Simulation summary

SiO2(101) surface (α-cristobalite) bearing 4.9 OH/nm² as single silanols, reaction O-SiH3* + N2O → O-SiH2(OH)* + N2 (oxidant's insertion; following O-H* + SiH3(NiPr2) → O-SiH3* + HNiPr2; the grafted Si is bonded to one O of the surface), cell cross-section 1.63 nm² parallel to the surface; ωB97M-V//r2SCAN+rVV10 with a CCSD(T) cluster correction (remark: not checked against measurements); activation energy from the adsorbed state 2.17 eV; apparent activation energy (TS relative to the separated reactants) 1.87 eV; reverse barrier height with respect to the products in their adsorbed state 6.71 eV; overall energy barrier including desorption (largest rise from any state to a later one) 2.17 eV
Si(111) with a full layer of H, one on each top Si atom, etch step (*Si)3SiH + HF(g) → (*Si)3SiF + H2(g) (HF replacing H), simulation cell with a 1.15 nm² cross-section parallel to the surface; RPBE//r2SCAN+rVV10 (remark: r2SCAN+rVV10 missed its lab check on barriers); activation energy from the adsorbed state 1.44 eV; energy of the transition state relative to the isolated reactants 1.46 eV; energy barrier of the back reaction from the adsorbed products 2.31 eV